Simulation summary

Compound  Symmetry  System  Method  Remark  Result
reactant-side complex (gas-phase insertion, Ta(CH3)3Cl2 + SiHCl → Ta(SiHCl2)(CH3)3Cl)  -  singlet  PBE0-D3(BJ)//ωB97X-D3(BJ)  not checked against measurements  H − H(separated reactants) at 298 K -88.8 kJ mol⁻¹
gallium monoarsenide (GaAs)  -  vanadium replacing Ga, in its lowest form at each charge  hybrid DFT (HSE06)  -  Ω_rel for q = -1 with E_F at the valence-band maximum 4.7 Å^3; trace of the relaxation volume tensor for q = -1, E_F at the CBM -14.0 Å^3; gradient of formation energy against tensile biaxial strain, (001) plane, charge -1, p-type limit (E_F at VBM) -25 meV/%; dE_f/dε for uniaxial stress ∥ [110] (ε > 0 in tension, q = -1, E_F = E_VBM, min. over orientations) -25 meV/%; maximum strain derivative of the defect formation energy over orientations, uniaxial tension along [110], charge state -1, Fermi level at the VBM 1 meV/%
amorphous SiO2 surface with F at an areal density of 4.1 atoms/nm²  -  C atom (bonded to 3 H and Hf) of intact adsorbed Hf(MeCp)2Me(OMe), coverage 0.69 per nm²  r2SCAN ΔSCF on r2SCAN+rVV10 geometries  not checked against measurements; one small patch, and a learned potential made the glass; the surface is metastable, as it has a lower form; partly dissociated, with a bond stretched by over 18%  core-level C 1s binding-energy shift (relative to C bonded to 3 H and Hf in gaseous Hf(MeCp)2Me(OMe)) 0.34 eV; initial-state part of the C 1s shift (relative to C bonded to 3 H and Hf in gaseous Hf(MeCp)2Me(OMe)) 0.94 eV; final-state (screening) part of the C 1s shift (relative to C bonded to 3 H and Hf in gaseous Hf(MeCp)2Me(OMe)) -0.60 eV
PbF2 (β polymorph), (111) surface  -  ligand transfer F* + AlCl(CH3)2 → Cl* + AlF(CH3)2, which hands Cl to a top Pb atom (originally bonded to 7 F), 1.35 nm² cell  r2SCAN+rVV10  not checked against measurements; may include a rearrangement of the surface  overall reaction energy, separated reactants to separated products -0.70 eV
bare anatase-phase TiO2 (101) substrate  -  C atom (bonded to 3 H and N; one of 2 alike) of intact adsorbed HNMe2, coverage 0.86 per nm²  r2SCAN+rVV10  -  internuclear distance of the carbon-hydrogen bond 1.09 angstrom; internuclear distance of the carbon-nitrogen bond 1.47 angstrom; z coordinate relative to the highest non-hydrogen atom of the slab without adsorbate 2.2 angstrom
InGaZnO4  P2/m  Rh on Ga's site, Ga and Zn ordered in rows, charge 0, spin 1, about Cs symmetry, nucleus: Ga with 5 O at 1.90 to 2.08 Å, 3.07 Å from the atom with the most spin  hybrid DFT (HSE06)  the isotropic part lacks core polarization  ⁶⁹Ga isotropic hyperfine coupling -10.0 MHz; axial hyperfine coupling constant b of ⁶⁹Ga (with A∥ = a + 2b) 0.46 MHz
reaction MoO2Br2* → MoOBr2* + O* on Si-terminated Mo3Si(110) precovered with 3.7 N(CH3)2 per nm²  -  1.35 nm² cell  RPBE//rev-vdW-DF2  the layer rearranges into a higher form than its reference, and a lower one may exist; the search may have missed a lower arrangement of the layer  apparent activation barrier, referenced to the gas-phase reactant 1.07 eV; change in apparent activation energy relative to the clean surface, both measured from the gas phase 1.69 eV
Ru(0001), with a quarter layer of O in hcp hollows (2×2)  -  band of the antisymmetric deformation of CH3 bonded to three Ru (the lower in wavenumber of 2 such; one mode per cell) at the reacting site after the step AlMe3 → AlMe2* + Me*, 1.0 nm² cell  rev-vdW-DF2  such values missed their lab check in r2SCAN+rVV10; the product may have lower forms  harmonic frequency ω 1230 cm^-1
C2H2* dissociation to CHC* and H* on Mo/Si-terminated t-MoSi2(110)  -  -  harmonic transition-state theory on rev-vdW-DF2  this method missed its lab check on barriers  log₁₀ of the forward rate constant k_f (s⁻¹) at 200 °C -4.1; log₁₀ of the forward rate constant k_f (s⁻¹) at 300 °C -1.0; log₁₀ of the forward rate constant k_f (s⁻¹) at 400 °C 1.2; 300 °C reverse rate constant per site at unit coverages, log10(k/s⁻¹) 5.7; log10 of the probability of reaction per surface impingement from the gas at 300 °C 0.0
tetragonal Ru2Al3  I4/mmm, no. 139  Ir solute, rich limits set by the pure elements or spontaneous vacancies, ignoring other compounds  DFT (r2SCAN)  this method missed its lab check  equilibrium E_a for Ru-vacancy-assisted diffusion from the ground-state site, Ru-rich 6.10 eV; equilibrium activation energy Q for diffusion via Ru vacancies in the Al-rich limit, measured from its lowest-energy site 4.18 eV
reaction of adsorbed Ni(CH2CHCH2) with adsorbed H to give adsorbed Ni and adsorbed CH3CHCH2 on the (111) surface of nickel  -  -  rev-vdW-DF2  this method missed its lab check; the saddle is only one stage's, and another may be higher; DFT didn't follow the whole path  barrier height from the separately adsorbed reactants 0.79 eV
cubic hafnium(IV) carbide (HfC)  Fm-3m, no. 225  vacancy-assisted Sc migration, on Hf's site, paired with a vacancy of Hf, rich limits set by the pure elements or spontaneous vacancies, ignoring other compounds  PBEsol on r2SCAN geometries  the same calculation in r2SCAN missed its lab check; a lower path may be missing; diffusion in real samples may be far faster  activation energy of diffusion with equilibrium vacancies, Hf-rich 13.24 eV; activation energy of diffusion with equilibrium vacancies, C-rich 12.02 eV
Si(001)–Si4O5N2 interface  -  Si atom (bonded to 1 F at 1.58 Å, 2 O at 1.64 to 1.65 Å and 1 N at 1.75 Å; bonded to the added F; 2.4 Å into the amorphous Si4O5N2 from the interface) at an O vacancy with added F (charge 0; spin moment 1 μB; 2.1 Å into the amorphous Si4O5N2 from the interface) in a stack  r2SCAN ΔSCF on HSE06 geometries  atoms' shifts narrowly missed their lab check; one small model of the interface; the mean of any spin-split line; the frozen core made Si's shifts 12% too large in test molecules; includes this model's interface dipole  Si 2p XPS chemical shift from the mean binding energy inside the defect-free silicon 4.44 eV
h-boron nitride  P6_3/mmc, no. 194  Mg–O defect pair (Mg_B–O_N), at the measured lattice, charge -1, spin 1/2, about Cs symmetry, nucleus: B with 3 N at 1.48 to 1.51 Å, with the most spin  hybrid DFT (HSE06)  in a test radical the isotropic part was over 25% off the all-electron value  ¹¹B isotropic HFCC 79.6 MHz; axial part b of the boron-11 hyperfine tensor (where A∥ = a + 2b) 26.1 MHz
amorphous Ga-Zn-O with Ga:Zn = 1:1  -  O atom (bonded to 2 Ga and 1 Zn; 2.51 Å from the defect) at an O vacancy holding one H (charge +1; as H on metal; the missing O was bonded to 1 Ga and 2 Zn; nearest metals Zn at 1.6 Å, Zn at 1.9 Å, Ga at 2.8 Å, Ga at 3.2 Å and Ga at 3.4 Å)  HSE06 on r2SCAN geometries  such values missed their lab check; a learned potential made the glass; includes a lasting rearrangement of the glass  NQCC C_Q for ¹⁷O 4.58 MHz
an O vacancy with added H near the interface of amorphous La2O3 on amorphous SiO2  -  3.1 Å into the amorphous La2O3 from interface 1  hybrid DFT (HSE06)  one site in one model; a lower structure may be missing; the passivant doesn't stay bonded at the defect; includes a wider rearrangement of the stack; not checked against measurements  E_bind of H (isolated-atom reference, positive = stable against loss of the atom), E_F at the amorphous La2O3 VBM 5.72 eV; H binding energy with E_F at midgap of a-La2O3 (free-atom reference, positive = bound) 3.36 eV
the gas-phase oxidative addition RhCl(CO)2 + HBr → RhHBrCl(CO)2  -  -  transition-state theory with Eckart tunneling on ωB97M-V//ωB97X-D3(BJ)  this method missed its lab check on rates; overstated, as the saddle lies below the reactants; may be far slower at low pressure  log₁₀ reaction probability per collision (100 °C, high-pressure limit) -0.4; log₁₀ reaction probability per collision (200 °C, high-pressure limit) -1.0; log₁₀ reaction probability per collision (300 °C, high-pressure limit) -1.5; log₁₀ reaction probability per collision (400 °C, high-pressure limit) -1.8
initially bare Si(111), with adatoms and rest atoms (2×2), after adsorbing 5.2 I per nm²  -  reaction 1/2 I2(g) → I(surface), 1.53 nm² cell  RPBE//r2SCAN+rVV10  r2SCAN+rVV10 missed its lab check on metals; a rebuilt layer, which a real surface needn't reach  mean differential reaction energy over the range from zero to this coverage -1.40 eV; mean ΔE_rxn from 3.9 nm⁻² up to this coverage -0.86 eV
amorphous mixed oxide of indium, gallium and zinc in the atomic proportions 1:4:1  -  O atom (neighbours Ga at 1.85 Å (which has 4 O), Ga at 1.91 Å (4 O), Ga at 2.05 Å (4 O); 2.38 Å from the defect) at an O vacancy holding two H (charge 0; as two H on metals; the missing O was bonded to 3 Ga and 1 Zn; nearest metals Ga at 1.7 Å, Ga at 2.0 Å, Ga at 2.4 Å, Zn at 2.7 Å and Ga at 3.5 Å)  DFT (r2SCAN)  such values missed their lab check; a learned potential made the glass  NQCC C_Q for ¹⁷O 6.31 MHz; EFG tensor asymmetry 0.59
Zn4SeS3  P-43m  P on S's site, an ordered alloy  DD-RSH-CAM  -  nearest-neighbour P–Zn distance, charge state 0 2.34 angstrom; off-center distance of the P dopant, charge state 0 0.09 angstrom; nearest-neighbour P–Zn distance, charge state -1 2.29 angstrom; off-center distance of the P dopant, charge state -1 0.01 angstrom
Si(OEt)4 adsorbed on bare monoclinic HfO2(001)  -  coverage 0.95 per nm², intact  r2SCAN+rVV10  partly dissociated, with a bond stretched by over 18%; the surface is metastable, as it has a lower form; at best metastable, as a reacted form is lower in r2SCAN+rVV10  minimum O-Hf distance between adsorbate O and surface Hf 2.15 angstrom; minimum Si-O distance between adsorbate Si and surface O 1.65 angstrom; largest Δr(Si–O) upon adsorption 0.326 angstrom; largest Δr(C–O) upon adsorption 0.043 angstrom
β-Ga2O3  C2/m  C on O's site next to Ca on Ga's site, in its lowest form at each charge  DFT (r2SCAN)  the pair may not be bound; not checked against measurements  Ω_rel for q = -2 with E_F at the valence-band maximum 22.2 Å^3; trace of the relaxation volume tensor for q = -2, E_F at the CBM 7.8 Å^3
acid-hydrolytic rupture of the Si–N linkage of Si(OH)3-NHSiH3 (a molecular model of silicon nitride) by H3O⁺ in aqueous media  -  6 further explicit waters, etchant at 1 mol/L, associative path  ωB97M-V/C-PCM//B3LYP-D4  this method missed its lab check  relative Gibbs energy of the pre-reactive complex (25 °C, separated reactants as zero) 10.7 kJ mol⁻¹; free energy of the Si–O bond-forming transition state TS1 relative to the isolated reactants at 25 °C 31.2 kJ mol⁻¹; ΔG of the adduct intermediate with respect to the separate reactants at 25 °C 11.7 kJ mol⁻¹; G_rel of transition state 2 (H transfer and Si–N bond rupture, 25 °C, zero at the isolated reactants) 33.6 kJ mol⁻¹; ΔG_PC relative to isolated reactants (T = 25 °C) -46.4 kJ mol⁻¹
interstitial hydrogen close to the interface of SiO2 with the (001) face of silicon (model 2)  -  3.9 Å into the amorphous SiO2 from interface 1, bonded to 1 H at charge +1, bonded to 1 H at charge -1  hybrid DFT (HSE06)  one site in one model; its rebonding leaves an atom further out short of a bond; the defect moves or rebonds away from this site; this method missed its lab check  vertical charge transition level above the Si VBM (charge 0 → +1) 0.04 eV; ionic relaxation energy in charge state +1 after a vertical transition from charge state 0 0.19 eV; configuration coordinate displacement ΔQ for the +1/0 transition 2.1 amu^½ Å